DFT results

scalar-relativistic CCSD(T) gives an isolated pair of neutral Cu and Ta atoms (lowest electronic state found, classical scattering by the repulsive part of the potential, by centre-of-mass energy) (remark: not checked against measurements; less sure, as one determinant describes the pair poorly) a momentum-transfer cross section (at 100 eV) of 4.10 Å² and a momentum-transfer cross section (at 300 eV) of 2.68 Å².

scalar-relativistic PBE0 gives an isolated pair of neutral Pd and Sb atoms (lowest electronic state found, classical scattering by the repulsive part of the potential, by centre-of-mass energy) (remark: not checked against measurements) a momentum-transfer cross section (at 100 eV) of 5.32 Å², a momentum-transfer cross section (at 300 eV) of 3.50 Å², a momentum-transfer cross section (at 1000 eV) of 1.96 Å² and a momentum-transfer cross section (at 3000 eV) of 1.07 Å².

scalar-relativistic ωB97M-V gives an isolated pair of neutral Fe and Tl atoms (lowest electronic state found, classical scattering by the repulsive part of the potential, by centre-of-mass energy) (remark: not checked against measurements) a momentum-transfer cross section (at 100 eV) of 4.77 Å², a momentum-transfer cross section (at 300 eV) of 2.96 Å², a momentum-transfer cross section (at 1000 eV) of 1.64 Å² and a momentum-transfer cross section (at 3000 eV) of 0.910 Å².

scalar-relativistic LDA predicts that the isolated neutral Sr–I diatomic system (classical trajectories on the repulsive branch of the lowest potential curve found, at the stated c.m. energy) (remark: not checked against measurements) has a momentum-transfer cross section (at 100 eV) of 5.86 Å², a momentum-transfer cross section (at 300 eV) of 3.52 Å², a momentum-transfer cross section (at 1000 eV) of 1.88 Å² and a momentum-transfer cross section (at 3000 eV) of 0.994 Å².

scalar-relativistic LDA predicts that an isolated pair of neutral Sr and Te atoms (lowest electronic state found, classical scattering by the repulsive part of the potential, by centre-of-mass energy) (remark: not checked against measurements) has a momentum-transfer cross section (at 100 eV) of 5.64 Å², a momentum-transfer cross section (at 300 eV) of 3.44 Å², a momentum-transfer cross section (at 1000 eV) of 1.86 Å² and a momentum-transfer cross section (at 3000 eV) of 0.985 Å².

scalar-relativistic ωB97M-V gives the isolated neutral Tl–Pb diatomic system (classical trajectories on the repulsive branch of the lowest potential curve found, at the stated c.m. energy) (remark: not checked against measurements) a momentum-transfer cross section (at 100 eV) of 6.33 Å², a momentum-transfer cross section (at 300 eV) of 4.26 Å², a momentum-transfer cross section (at 1000 eV) of 2.52 Å² and a momentum-transfer cross section (at 3000 eV) of 1.45 Å².

scalar-relativistic PBE0 gives an isolated pair of neutral P and Zr atoms (lowest electronic state found, classical scattering by the repulsive part of the potential, by centre-of-mass energy) (remark: not checked against measurements) a momentum-transfer cross section (at 100 eV) of 3.89 Å², a momentum-transfer cross section (at 300 eV) of 2.33 Å², a momentum-transfer cross section (at 1000 eV) of 1.12 Å² and a momentum-transfer cross section (at 3000 eV) of 0.535 Å².

scalar-relativistic Hartree-Fock gives the isolated neutral P–Sr diatomic system (classical trajectories on the repulsive branch of the lowest potential curve found, at the stated c.m. energy) (remark: not checked against measurements) a momentum-transfer cross section (at 100 eV) of 4.11 Å², a momentum-transfer cross section (at 300 eV) of 2.37 Å², a momentum-transfer cross section (at 1000 eV) of 1.11 Å² and a momentum-transfer cross section (at 3000 eV) of 0.523 Å².

scalar-relativistic Hartree-Fock predicts that the isolated neutral Mg–Au diatomic system (classical trajectories on the repulsive branch of the lowest potential curve found, at the stated c.m. energy) (remark: not checked against measurements) has a momentum-transfer cross section (at 100 eV) of 3.96 Å², a momentum-transfer cross section (at 300 eV) of 2.39 Å², a momentum-transfer cross section (at 1000 eV) of 1.23 Å² and a momentum-transfer cross section (at 3000 eV) of 0.616 Å².

scalar-relativistic CCSD(T) predicts that an isolated pair of neutral Ge and Zr atoms (lowest electronic state found, classical scattering by the repulsive part of the potential, by centre-of-mass energy) (remark: not checked against measurements; less sure, as one determinant describes the pair poorly) has a momentum-transfer cross section (at 100 eV) of 4.41 Å², a momentum-transfer cross section (at 300 eV) of 2.70 Å², a momentum-transfer cross section (at 1000 eV) of 1.45 Å² and a momentum-transfer cross section (at 3000 eV) of 0.775 Å².

scalar-relativistic LDA gives the isolated neutral Na–Pt diatomic system (classical trajectories on the repulsive branch of the lowest potential curve found, at the stated c.m. energy) (remark: not checked against measurements) a momentum-transfer cross section (at 100 eV) of 3.60 Å², a momentum-transfer cross section (at 300 eV) of 2.21 Å², a momentum-transfer cross section (at 1000 eV) of 1.15 Å² and a momentum-transfer cross section (at 3000 eV) of 0.574 Å².

scalar-relativistic PBE0 gives the isolated neutral Tc–In diatomic system (classical trajectories on the repulsive branch of the lowest potential curve found, at the stated c.m. energy) (remark: not checked against measurements) a momentum-transfer cross section (at 100 eV) of 5.22 Å², a momentum-transfer cross section (at 300 eV) of 3.29 Å², a momentum-transfer cross section (at 1000 eV) of 1.85 Å² and a momentum-transfer cross section (at 3000 eV) of 1.02 Å².

scalar-relativistic PBE0 gives the isolated neutral In–Bi diatomic system (classical trajectories on the repulsive branch of the lowest potential curve found, at the stated c.m. energy) (remark: not checked against measurements) a momentum-transfer cross section (at 100 eV) of 5.88 Å², a momentum-transfer cross section (at 300 eV) of 3.92 Å², a momentum-transfer cross section (at 1000 eV) of 2.29 Å² and a momentum-transfer cross section (at 3000 eV) of 1.28 Å².

scalar-relativistic MP2 predicts that the isolated neutral Ag–I diatomic system (classical trajectories on the repulsive branch of the lowest potential curve found, at the stated c.m. energy) (remark: not checked against measurements) has a momentum-transfer cross section (at 100 eV) of 5.35 Å².

scalar-relativistic LDA predicts that the isolated neutral Cr–Zr diatomic system (classical trajectories on the repulsive branch of the lowest potential curve found, at the stated c.m. energy) (remark: not checked against measurements) has a momentum-transfer cross section (at 100 eV) of 3.54 Å², a momentum-transfer cross section (at 300 eV) of 2.33 Å², a momentum-transfer cross section (at 1000 eV) of 1.32 Å² and a momentum-transfer cross section (at 3000 eV) of 0.671 Å².

scalar-relativistic LDA gives the isolated neutral O–Ag diatomic system (classical trajectories on the repulsive branch of the lowest potential curve found, at the stated c.m. energy) (remark: not checked against measurements) a momentum-transfer cross section (at 100 eV) of 2.72 Å², a momentum-transfer cross section (at 300 eV) of 1.63 Å², a momentum-transfer cross section (at 1000 eV) of 0.837 Å² and a momentum-transfer cross section (at 3000 eV) of 0.384 Å².

scalar-relativistic LDA gives the isolated neutral Ca–Sb diatomic system (classical trajectories on the repulsive branch of the lowest potential curve found, at the stated c.m. energy) (remark: not checked against measurements) a momentum-transfer cross section (at 100 eV) of 4.74 Å², a momentum-transfer cross section (at 300 eV) of 2.81 Å², a momentum-transfer cross section (at 1000 eV) of 1.43 Å² and a momentum-transfer cross section (at 3000 eV) of 0.712 Å².

scalar-relativistic MP2 predicts that an isolated pair of neutral S and Hf atoms (lowest electronic state found, classical scattering by the repulsive part of the potential, by centre-of-mass energy) (remark: not checked against measurements; less sure, as one determinant describes the pair poorly) has a momentum-transfer cross section (at 100 eV) of 4.01 Å², a momentum-transfer cross section (at 300 eV) of 2.48 Å² and a momentum-transfer cross section (at 1000 eV) of 1.30 Å².

scalar-relativistic MP2 predicts that the isolated neutral Cd–Re diatomic system (classical trajectories on the repulsive branch of the lowest potential curve found, at the stated c.m. energy) (remark: not checked against measurements; less sure, as one determinant describes the pair poorly) has a momentum-transfer cross section (at 100 eV) of 5.45 Å².

scalar-relativistic Hartree-Fock predicts that the isolated neutral Pd–Ag diatomic system (classical trajectories on the repulsive branch of the lowest potential curve found, at the stated c.m. energy) (remark: not checked against measurements) has a momentum-transfer cross section (at 100 eV) of 5.18 Å², a momentum-transfer cross section (at 300 eV) of 3.28 Å², a momentum-transfer cross section (at 1000 eV) of 1.86 Å² and a momentum-transfer cross section (at 3000 eV) of 1.03 Å².

scalar-relativistic LDA predicts that the isolated neutral Y–Cd diatomic system (classical trajectories on the repulsive branch of the lowest potential curve found, at the stated c.m. energy) (remark: not checked against measurements) has a momentum-transfer cross section (at 100 eV) of 5.01 Å², a momentum-transfer cross section (at 300 eV) of 3.15 Å², a momentum-transfer cross section (at 1000 eV) of 1.80 Å² and a momentum-transfer cross section (at 3000 eV) of 0.952 Å².

scalar-relativistic MP2 gives the isolated neutral Tc–Hg diatomic system (classical trajectories on the repulsive branch of the lowest potential curve found, at the stated c.m. energy) (remark: not checked against measurements) a momentum-transfer cross section (at 100 eV) of 5.48 Å².

scalar-relativistic Hartree-Fock predicts that the isolated neutral Lu–Pt diatomic system (classical trajectories on the repulsive branch of the lowest potential curve found, at the stated c.m. energy) (remark: not checked against measurements) has a momentum-transfer cross section (at 100 eV) of 5.19 Å², a momentum-transfer cross section (at 300 eV) of 3.51 Å², a momentum-transfer cross section (at 1000 eV) of 2.14 Å² and a momentum-transfer cross section (at 3000 eV) of 1.27 Å².

scalar-relativistic PBE0 gives the isolated neutral Al–Os diatomic system (classical trajectories on the repulsive branch of the lowest potential curve found, at the stated c.m. energy) (remark: not checked against measurements) a momentum-transfer cross section (at 100 eV) of 3.84 Å², a momentum-transfer cross section (at 300 eV) of 2.36 Å², a momentum-transfer cross section (at 1000 eV) of 1.23 Å² and a momentum-transfer cross section (at 3000 eV) of 0.622 Å².